Simulation summary

[RPBE//rev-vdW-DF2] Si3H8* dissociation to SiH3SiH2* and SiH3* on the Si-terminated NiSi2(111) surface at a precoverage of 8.7 Cl nm⁻², 1.15 nm² of surface per periodic cell (remark: the surface itself rearranges; no saddle, and the path may rise further; the reactant is unbound in this method, so this means little; the top lies below the separated reactants or products): barrier along the proposed path, relative to the adsorbed reactant = 2.72 eV
[RPBE//rev-vdW-DF2] reaction MoH2(EtCp)2* → MoH2(EtCp)* + (EtCp)* on Mo(110) precovered with 9.1 CO per nm², 1.75 nm² of surface per periodic cell (remark: an adsorbate's ring lies on the surface, and has nearly left its metal; an adsorbed state may be short-lived; the barrier may be far too high, as the path may not begin at the reactant's lowest pose; the barrier may be far too high, as the top wasn't joined to the reactant; no saddle, as the path falls straight to the products; the reactant is unbound in this method, so this means little): barrier along the proposed path, relative to the adsorbed reactant = 0.92 eV
[r²SCAN+rVV10//rev-vdW-DF2] dissociation of adsorbed Al(CH2CHCH2)(CH3)2 into adsorbed Al(CH3)2 and CH2CHCH2 on the Al-terminated NiAl(100) surface (remark: the same calculation in rev-vdW-DF2 missed its lab check; no saddle was found on the path; further bonds break past the saddle): barrier along the proposed path, relative to the adsorbed reactant = 0.13 eV, apparent barrier along the proposed path, referenced to the gas-phase reactant = -2.67 eV
[optB88-vdW//rev-vdW-DF2] dissociation of adsorbed Ir(CH2CHCH2)3 to adsorbed Ir(CH2CHCH2)2 and CH2CHCH2 on the Ir(111) surface with NH preadsorbed at a coverage of 5.6 nm⁻², 1.61 nm² of surface per periodic cell (remark: the same calculation in rev-vdW-DF2 missed its lab check on clean surfaces' barriers; the layer has a lower arrangement that the search missed; the search may have missed a lower arrangement of the layer; no saddle, and the path may rise further): barrier along the proposed path, relative to the adsorbed reactant = 0.89 eV
[rev-vdW-DF2] reaction TiCpNCl3* → TiCpCl3* + N* on N/Ti-terminated TiN(100) (remark: this method missed its lab check; no saddle was found on the path): barrier along the proposed path, relative to the adsorbed reactant = 2.76 eV
[rev-vdW-DF2] dissociation of adsorbed Ta(HCl)NCl4 to adsorbed TaNCl4 and HCl on N-terminated ε-TaN(10-11) (remark: this method missed its lab check; no saddle, as the path falls straight to the products; a reactant or product has no intact minimum; further bonds break past the saddle): barrier along the proposed path, relative to the adsorbed reactant = 0.22 eV
[RPBE//rev-vdW-DF2] surface reaction Ru(CO)4(ads) → Ru(CO)3(ads) + CO(ads) on Ru(0001) at an initial CO coverage of 3.9 nm⁻², 1.02 nm² of surface per periodic cell (remark: a ligand is bound by another atom than usual; an adsorbed state may be short-lived; the barrier may be far too high, as the top wasn't joined to the reactant; no saddle, as the path falls straight to the products; the top lies below the separated reactants or products): barrier along the proposed path, relative to the adsorbed reactant = -0.15 eV
[RPBE//rev-vdW-DF2] the reaction Co(tmeda)Cl2* → Co(tmeda)Cl* + Cl* on Si-terminated CoSi2(111) precovered with 8.1 H per nm², 1.49 nm² cell, tmeda: tetramethylethylenediamine (remark: an adsorbed state may be short-lived; it may split as it lands; the layer has a lower arrangement that the search missed; the barrier may be far too high, as the path may not begin at the reactant's lowest pose; the barrier may be far too high, as the top wasn't joined to the reactant; no saddle, as the path falls straight to the products): barrier along the proposed path, relative to the adsorbed reactant = 0.31 eV
[rev-vdW-DF2] splitting of Zn(C2H5)2* into co-products Zn(C2H5)* and C2H5* on the (111) face of nickel (remark: this method missed its lab check; it probably has a faster way to split; no saddle, as the path falls straight to the products): barrier along the proposed path, relative to the adsorbed reactant = 0.04 eV, apparent barrier along the proposed path, referenced to the gas-phase reactant = -1.11 eV
[RPBE//rev-vdW-DF2] reaction Al(CH3)2Cl* → Al(CH3)Cl* + CH3* on Al-terminated RuAl(100) precovered with 1.9 tmm per nm², 1.07 nm² cell, tmm: trimethylenemethane (remark: the barrier may be too high, as the path starts above the reactants' lowest state; no saddle, and the path may rise further): barrier along the proposed path, relative to the adsorbed reactant = 1.19 eV, apparent barrier along the proposed path, referenced to the gas-phase reactant = 0.68 eV
[optB88-vdW//rev-vdW-DF2] reaction Ni(CH2CHCH2)(Cp)* → Ni(Cp)* + CH2CHCH2* on Ni-terminated δ-Ni2Si(100) (axes b < a < c) precovered with 22.9 Ni per nm², 1.05 nm² of surface per periodic cell (remark: the same calculation in rev-vdW-DF2 missed its lab check on clean surfaces' barriers; an adsorbate's ring lies on the surface, and has nearly left its metal; an adsorbed state may be short-lived; the barrier may be too high, as the path starts above the reactants' lowest state; the program warned about an electronic state; no saddle was found on the path): barrier along the proposed path, relative to the adsorbed reactant = 0.24 eV
[optB88-vdW//rev-vdW-DF2] elementary step cyclo[C(CH3)(NCH3)N(CH3)SiH]* → cyclo[C(CH3)(NCH3)N(CH3)Si]* + H* on the Co(0001) surface (remark: the same calculation in rev-vdW-DF2 missed its lab check; no saddle was found on the path): barrier along the proposed path, relative to the adsorbed reactant = 0.00 eV
[r²SCAN+rVV10//rev-vdW-DF2] reaction Ti(CH3)2Cp2* → Ti(CH3)Cp2* + CH3* on Si-terminated C54-TiSi2(111) precovered with 5.5 I per nm², 1.82 nm² of surface per periodic cell (remark: the same calculation in rev-vdW-DF2 missed its lab check on clean surfaces' barriers; the surface itself rearranges; no saddle, and the path may rise further): barrier along the proposed path, relative to the adsorbed reactant = 0.05 eV
[r²SCAN+rVV10//rev-vdW-DF2] dissociation of adsorbed SiH3Cl into SiH2Cl* and H* on the Ni/Si-terminated (111) surface of NiSi at an EtCp precoverage of 1.9 nm⁻², 1.54 nm² of surface per periodic cell (remark: the same calculation in rev-vdW-DF2 missed its lab check on clean surfaces' barriers; an adsorbed state may be short-lived; no saddle, as the path falls straight to the products): barrier along the proposed path, relative to the adsorbed reactant = 0.19 eV
[r²SCAN+rVV10//rev-vdW-DF2] PtCl2(CO)2* → PtCl(CO)2* + Cl* step on PtSi(011) with Si termination, axes b < a < c, and 5.7 I per nm² preadsorbed, 1.58 nm² of surface per periodic cell (remark: the same calculation in rev-vdW-DF2 missed its lab check on clean surfaces' barriers; the surface itself rearranges; it may split as it lands; the barrier may be far too high, as the top wasn't joined to the reactant; no saddle, as the path falls straight to the products): barrier along the proposed path, relative to the adsorbed reactant = 0.73 eV
[rev-vdW-DF2] decomposition of Mo(N(CH3)2)4* to Mo(N(CH3)2)3* and N(CH3)2* on the silicon-terminated (110) surface of Mo5Si3 (remark: this method missed its lab check; the barrier may be far too high, as the top wasn't joined to the reactant; no saddle, as the path falls straight to the products): barrier along the proposed path, relative to the adsorbed reactant = 0.27 eV, apparent barrier along the proposed path, referenced to the gas-phase reactant = -2.21 eV
[rev-vdW-DF2] reaction Al(C2H5)2(dmap)* → Al(C2H5)2* + dmap* on Al/Cu-terminated η2-CuAl(001) (axes b < c < a), dmap: 1-dimethylamino-2-propoxide (remark: this method missed its lab check; no saddle was found on the path): barrier along the proposed path, relative to the adsorbed reactant = 0.89 eV, apparent barrier along the proposed path, referenced to the gas-phase reactant = -1.23 eV
[RPBE//rev-vdW-DF2] the reaction Al(CH3)ClI* → Al(CH3)Cl* + I* on Al-terminated D023-ZrAl3(110) (remark: no saddle, as the path falls straight to the products; the top lies below the separated reactants or products): barrier along the proposed path, relative to the adsorbed reactant = -0.08 eV, apparent barrier along the proposed path, referenced to the gas-phase reactant = -1.20 eV
[RPBE//rev-vdW-DF2] the reaction Al(CH3)3* → Al(CH3)2* + CH3* on Al-terminated Al3Ti(110) precovered with 17.9 Ti per nm², 1.4 nm² cell (remark: the surface itself rearranges; the program warned about an electronic state; an adsorbed state may be short-lived; it may split as it lands; no saddle was found on the path): barrier along the proposed path, relative to the adsorbed reactant = 0.13 eV
[rev-vdW-DF2] reaction Hf(CH3)2(NH3)Cp2* → Hf(CH3)2Cp2* + NH3* on Hf/N-terminated HfN(100) (remark: this method missed its lab check; an adsorbate's ring lies on the surface, and has nearly left its metal; no saddle was found on the path): barrier along the proposed path, relative to the adsorbed reactant = 0.62 eV
[optB88-vdW//rev-vdW-DF2] the reaction RhF6* → RhF5* + F* on Si-terminated MnP-type RhSi(011) (axes b < a < c) precovered with 12.6 Si per nm², 1.58 nm² cell (remark: the same calculation in rev-vdW-DF2 missed its lab check on clean surfaces' barriers; the surface itself rearranges; the layer rearranges into a higher form than its reference, and a lower one may exist; an adsorbed state may be short-lived; it may split as it lands; the search may have missed a lower arrangement of the layer; no saddle was found on the path; further bonds break past the saddle): barrier along the proposed path, relative to the adsorbed reactant = 0.00 eV
[rev-vdW-DF2] elementary step SiH3CH3* → SiH2CH3* + H* on the Si termination of NbSi2(10-12) at 9.1 nm⁻² Cl precoverage, 1.53 nm² of surface per periodic cell (remark: this method missed its lab check on clean surfaces' barriers; the surface itself rearranges; an adsorbed state may be short-lived; the layer has a lower arrangement that the search missed; the layer rearranges into a higher form than its reference, and a lower one may exist; the search may have missed a lower arrangement of the layer; may include a further rebuilding of the surface; the barrier may be far too high, as the top wasn't joined to the reactant; getting through the layer probably has a higher barrier; no saddle, as the path falls straight to the products): barrier along the proposed path, relative to the adsorbed reactant = 0.44 eV
[r²SCAN+rVV10//rev-vdW-DF2] WO2(ads) → WO(ads) + O(ads) on tetragonal WSi2(112) (Si termination, O precoverage 12.1 nm⁻²), 1.24 nm² of surface per periodic cell (remark: the same calculation in rev-vdW-DF2 missed its lab check on clean surfaces' barriers; the surface itself rearranges; the layer rearranges into a higher form than its reference, and a lower one may exist; an adsorbed state may be short-lived; may include a further rebuilding of the surface; no saddle, and the path may rise further): barrier along the proposed path, relative to the adsorbed reactant = 1.81 eV
[optB88-vdW//rev-vdW-DF2] reaction AlH3(N(CH3)3)* → AlH3* + N(CH3)3* on Al-terminated θ-CuAl2(001) precovered with 2.2 Me-amd per nm², 1.83 nm² cell, Me-amd: N,N'-dimethylacetamidinate (remark: the same calculation in rev-vdW-DF2 missed its lab check on clean surfaces' barriers; the layer has a lower arrangement that the search missed; the layer rearranges into a higher form than its reference, and a lower one may exist; no saddle, and the path may rise further): barrier along the proposed path, relative to the adsorbed reactant = 1.11 eV, apparent barrier along the proposed path, referenced to the gas-phase reactant = -0.14 eV
[r²SCAN+rVV10//rev-vdW-DF2] reaction AlH(CH3)2* → AlH(CH3)* + CH3* on Al-terminated γ-TiAl(110) precovered with 3.7 CH3CH(CH3)O per nm², 1.37 nm² of surface per periodic cell (remark: the same calculation in rev-vdW-DF2 missed its lab check on clean surfaces' barriers; an adsorbed state may be short-lived; the layer rearranges into a higher form than its reference, and a lower one may exist; the search may have missed a lower arrangement of the layer; the barrier may be far too high, as the top wasn't joined to the reactant; no saddle, as the path falls straight to the products; the slab's lower magnetic state isn't used; further bonds break past the saddle): barrier along the proposed path, relative to the adsorbed reactant = 0.83 eV
[r²SCAN+rVV10//rev-vdW-DF2] the reaction Si(CH3)2(OC(CH3)(CHC(CH3)(O)))* → acac* + Si(CH3)2* on Cu(111), acac: acetylacetonate (remark: the same calculation in rev-vdW-DF2 missed its lab check; no saddle was found on the path): barrier along the proposed path, relative to the adsorbed reactant = 0.71 eV
[RPBE//rev-vdW-DF2] the reaction MoF4* → MoF3* + F* on Si-terminated Mo3Si(110) precovered with 17.7 Si per nm², 1.35 nm² cell (remark: the surface itself rearranges; the search may have missed a lower arrangement of the layer; no saddle, as the path falls straight to the products; the top lies below the separated reactants or products): barrier along the proposed path, relative to the adsorbed reactant = -0.11 eV